Simulation summary

a free-standing (101) film of 6 cation layers cut from tetragonal (P42/nmc) ZrO2 (indexed on a 3.6 × 3.6 × 5.2 Å cell, with 2 H2O taken up on each face, doped with 2 Gd for Zr and 1 O vacancy per 45 Å² cell, dopants in the outermost cation layer) was studied in one-shot HSE06 on r2SCAN+rVV10 orbitals and geometries (remark: not checked against measurements), where its dopant formation energy with bixbyite Gd2O3 as source and monoclinic ZrO2 as sink equals -0.683 eV per Gd.
A molybdenum atom occupying a cadmium lattice site in zinc blende cadmium telluride (F-43m, cubic) was studied in HSE06, where its d_NN(Mo–Te) at q = +2 equals 2.63 Å, its off-centre displacement of the Mo atom at charge +2 equals 0.07 Å, its d_NN(Mo–Te) at q = +1 equals 2.70 Å, its off-centre displacement of the Mo atom at charge +1 equals 0.10 Å, its d_NN(Mo–Te) at q = 0 equals 2.74 Å and its off-centre displacement of the Mo atom at charge 0 equals 0.02 Å.